First-principles data

Crystal	Space group	System	Theory	Remark	Result	expt.
MnFeGaO4	Imma	-	r2SCAN+U	-	density ρ 5.37 g cm⁻³; E_compound − E_competing phases 47 meV/atom	-
YH2Cl	Cmcm	-	G0W0 with the Bethe-Salpeter equation (from r2SCAN)	-	calculated optical band gap (G0W0-BSE) 3.95 eV; lowest direct exciton energy (G0W0+BSE) 3.95 eV; calculated excitonic binding energy entering the optical bandgap 0.26 eV	-
BaInS2Cl	#20	-	r2SCAN+rVV10	-	density ρ 3.93 g cm⁻³; cohesive energy per atom 4.25 eV per atom	-
Na2MgCo3O8	#12	-	r2SCAN+U	the magnetic order is undecided	net magnetization 0.1 μ_B/atom	-
ScCo4As2	#136	double counting: fixed, kelvin: 600	PBEsol+DMFT at 600 K with a fixed double counting, paramagnetic	-	DMFT bandgap Eg in the PM phase 0.0 eV; DMFT quasiparticle mass enhancement m*/mb 1.6; linear specific-heat coefficient γ (DMFT, per f.u.) 41.4 mJ/(mol K²); largest screened local moment along one axis from paramagnetic DMFT 0.4 Bohr magnetons; largest DMFT instantaneous local moment m_inst along the spin quantisation axis 1.48 Bohr magnetons	-
VFe3	#123	-	DFT (r2SCAN)	-	net magnetization 1.4 μ_B/atom	-
MgFeF6	#102	-	DFT (r2SCAN)	-	density ρ 3.31 g cm⁻³; E_compound − E_competing phases 41 meV/atom; cohesive energy per atom 4.23 eV per atom	-
Ti3NiSi8	#38	-	DFT (r2SCAN)	-	cell volume per atom 14 Å³/atom	-
BiMgO2Cl(0 1 1) surface	#11	-	r2SCAN+rVV10	-	surface energy σ 0.6 J/m^2	-
Re3B	#62	-	DFT (r2SCAN)	-	density ρ 19.07 g cm⁻³; E_compound − E_competing phases 19 meV/atom; cohesive energy per atom 7.41 eV per atom; total density of states (TDOS) at EF 0.56 per eV per atom	Re3B (orthorhombic, Cmcm): density = 19.36 g/cm³ (theoretical density)
AgSnF8	#9	-	DFT (r2SCAN)	-	density ρ 4.53 g cm⁻³; cohesive energy per atom 3.05 eV per atom	-
Tl3BrF2	#63	-	HSEsol	-	cell volume per atom 29 Å³/atom	-
Lu2Ni3Zn14	#166	-	DFT (r2SCAN)	-	enthalpy of formation -0.3 eV per atom	-
U4RhGa12	#229	-	DFT (r2SCAN)	-	enthalpy of formation -0.5 eV per atom	-
Tl2Cd3Se4	C222	-	HSEsol	-	cell volume per atom 28 Å³/atom	-
Rb4TiSe4	P-421c	no spin	DFT (PBE)	-	cell volume per atom 39 Å³/atom	-